Calculated properties

zinc-blende SiGe [F-43m], Cr on Si's site, an ordered alloy, charge -1, spin 3/2, about C3v symmetry by PBEsol on HSE06 geometries (remark: may be spin-contaminated) => combined contribution of all chromium atoms to the net spin magnetisation 3.05 electrons, combined contribution of all germanium atoms to the net spin magnetisation -0.23 electrons, combined contribution of all silicon atoms to the net spin magnetisation 0.18 electrons